DFT results

| compound | space group | functional | remark | mixing energy relative to BaBiBS$_4$ and SrBiBS$_4$ in the C2/m structure [meV/atom] |
|---|---|---|---|---|
| BaSrBi2B2S8 | Cm | HSE06 | doubtful: it includes the strain energy of another functional's geometry | 1.562 |